gaseous TeOCl, name: chlorooxotellurium / PBE0-D3(BJ)//ωB97X-D3(BJ) (remark: not checked against measurements; a ground state's spin is unsure) / vertical electron detachment energy of the anion: 2.22 eV